In2HfGeTe6 (C2) was studied in r²SCAN+rVV10, where its E_f equals -0.4 eV atom⁻¹.